hexagonal ordered W0.5Mo0.5S2 (P-6m2), point defect V_S, on the 2g position, fractional coordinates 0, 0, 0.38; r²SCAN+rVV10 with HSE06 band edges; zero-phonon transition energy for hole capture by the q = -1 defect: 0.95 eV; Franck–Condon relaxation energy on hole trapping by the -1 charge state: 0.07 eV; peak photon energy emitted if hole capture by the -1 charge state is radiative: 0.88 eV; 300 K emission peak width (FWHM) for capture of a VBM hole by the -1 charge state: 0.14 eV